Task: estimate the result of a mean-field microkinetic model on r²SCAN+rVV10//rev-vdW-DF2 (worse than guessing on published processes) for Ir thermal ALD on the Ir(100) surface with Ir(acac)3 as the precursor and NH3 as the co-reactant (doses: 10 Pa for 2 s then 100 Pa for 10 s, with 5 s purges, acac: acetylacetonate) (remark: this model missed its lab check; the model has no sink for the precursor's carbon, so any that stays limits growth; saturation is unsure, as dense layers rebuild the surface; no growth of Ir, with solid C favoured; that may be false, as this functional puts deposition too far uphill).
Answer: net GPC (Ir, 100 °C) 0.00 atoms/nm², net GPC (Ir, 200 °C) 0.00 atoms/nm² and net GPC (Ir, 300 °C) 0.00 atoms/nm²